First-principles data

Na4Cd2SnSiS8 (P1) by HSE06 -> computed minimum direct band gap 3.49 eV
SbB2O3F3 (P-1, no. 2) by HSE06 -> computed minimum direct band gap 6.17 eV
BaCo2O4 (Cmc2_1, no. 36) by HSE06 -> computed minimum direct band gap 2.86 eV, density 4.99 g cm⁻³, formation energy with respect to competing phases 5 meV/atom
Li2RuVO6 (Pc) by HSE06 -> computed minimum direct band gap 2.08 eV
Ba2OSe (Pmmn) by HSE06 -> computed minimum direct band gap 2.92 eV
Sc2NbO5 (P2_1/c, no. 14) by r²SCAN -> computed minimum direct band gap 0.64 eV
MnS (manganese monosulfide) (P4/nmm, no. 129) by HSE06 -> computed minimum direct band gap 3.82 eV, density 3.21 g cm⁻³; vs experiment: MnS (Fm-3m): density = 3990 kg/m³ (298 K)
Cs2CaCl4 (I4/mmm, no. 139) by r2SCAN0 -> computed minimum direct band gap 7.62 eV, computed fundamental gap including spin–orbit effects 7.50 eV, density 2.98 g cm⁻³, formation energy with respect to competing phases -1 meV/atom
Pb2NiSi2O7Br (P4bm, no. 100) by HSE06 -> computed minimum direct band gap 1.85 eV, density 6.31 g cm⁻³, formation energy with respect to competing phases 114 meV/atom
LiGaTe2 (lithium gallium telluride) (I-42d, no. 122) by r2SCANh -> computed minimum direct band gap 1.62 eV, computed fundamental gap including spin–orbit effects 1.32 eV, density 4.49 g cm⁻³, formation energy with respect to competing phases 69 meV/atom; vs experiment: LiGaTe2 (chalcopyrite, I-42d): band gap = 2.41 eV (single crystal, 298 K), band gap = 2.31 eV
TlInO3 (R-3, no. 148) by HSE06 -> computed minimum direct band gap 1.23 eV
Sr5CoP4 (C2/m, no. 12) by r²SCAN -> computed minimum direct band gap 0.59 eV
Ra2SiO4 (C2/m, no. 12) by HSE06 -> computed minimum direct band gap 5.48 eV
BaMnCuAsTe (P4/nmm, no. 129) by HSE06 -> computed minimum direct band gap 1.06 eV, computed fundamental gap including spin–orbit effects 0.90 eV
Ba3Sb2 (tribarium diantimonide) (Pnma, no. 62) by r2SCAN+rVV10 -> computed minimum direct band gap 0.82 eV
Zr3BN5 (Pbam, no. 55) by r²SCAN -> computed minimum direct band gap 1.04 eV